Q: What does PBE+D3(BJ) give for ordered ZnS₀.₇₅Se₀.₂₅ (space group P3m1, No. 156)?
A: The harmonic mean of the directional hole effective masses is 0.411 m_0.